First-principles data

We ran HSE06 on V_Ga near the Al2SiO5/(0001)-oriented GaN interface (6.1 Å into the GaN from interface 1 (Ga-face (0001) GaN against Al2SiO5), site bonded to 4 N) (remark: one site in one model; this method missed its lab check) and found that its -1/-2 CTL referenced to the VBM of amorphous Al2SiO5 is 2.63 eV, its thermodynamic transition level (-1/-2), energy below the conduction band minimum of amorphous Al2SiO5 is 3.09 eV, its defect transition level (-2/-3) above EV of GaN is 2.27 eV, its E_CBM(GaN) − ε(-2/-3) is 0.94 eV, its -2/-3 CTL referenced to the VBM of amorphous Al2SiO5 is 3.05 eV and its thermodynamic transition level (-2/-3), energy below the conduction band minimum of amorphous Al2SiO5 is 2.66 eV.